At the optB88-vdW level, HfTi3Si8 (hafnium titanium silicide) [Amm2] (shear strain of +6.75% between the [100] and [010] directions) shows a DOS within ~0.4 eV of EF of 0.292 states/eV per atom.